Computed values

With EAM (force field), we obtain for TaTi$_{5}$Pt$_{2}$ (space group P$\bar{4}$m2, tetragonal) (remark: without LO-TO splitting) a highest-frequency Γ mode without LO–TO splitting of 417 cm⁻¹.